Simulation summary

a Si vacancy near the interface of Si4O5N2 on Si(001), 1.0 Å into the Si from interface 1 by TASK (remark: one site in one model; the same calculation in HSE06 missed its lab check) → ε(+1/0) − E_VBM, Si 0.18 eV
Cu_Si near the SiO2/Si(001) interface, at a depth of 3.6 Å in the Si from interface 1 by TASK (remark: one site in one model; one charge is only metastable) → ε(+1/0) − E_VBM, Si -0.27 eV, ε(-1/-2) − E_VBM, Si 1.08 eV
O vacancy near the interface of HfO2/SiO2 on Si(001) (model 2), 1.0 Å on the a-SiO2 side of interface 3, the second one between SiO2 and HfO2, site bonded to 2 Si atoms by r²SCAN (remark: one site in one model; one charge is only metastable; not converged with the cell's size; the same calculation in HSE06 missed its lab check) → ε(+2/+1) − E_VBM, Si -0.05 eV, ε(+2/0) − E_VBM, Si -0.46 eV
substitutional P on the Si site with added H near the HfO2/Si(001) interface, distance from interface 1 0.4 Å, within Si, upper (001) face adjoining HfO2 by HSE06 (remark: one site in one model; one charge is only metastable; the passivant doesn't stay bonded at the defect; includes a wider rearrangement of the stack; this method missed its lab check) → ε(+1/0) − E_VBM, Si -0.32 eV, ε(0/-1) − E_VBM, Si 2.50 eV, ε(-1/-2) − E_VBM, Si -1.06 eV